First-principles data

When AgAs₂ (Pa3̄) is calculated with r²SCAN (remark: doubtful: it includes the strain energy of another functional's geometry), the relative energy E_rel (reference: Pnnm structure) is 48.61 meV per atom.
When FeTe₂ (P6₃/mmc) is calculated with r²SCAN (remark: doubtful: it includes the strain energy of another functional's geometry), the relative energy E_rel (reference: Pnnm structure) is 111.3 meV per atom.